DFT results

Q: What does PBEsol on r²SCAN geometries give for an Cu atom occupying an Pd site in amorphous Pd80Si20 (averaged over the different sites) (remark: the same calculation in r2SCAN missed its lab check; a learned potential made the glass; some hops differ from the host atom's; sites were chosen for an easy hop of the host's atom)?
A: The activation energy offset from palladium self-diffusion by vacancy hopping (migration energy difference minus vacancy binding energy) is 0.06 eV.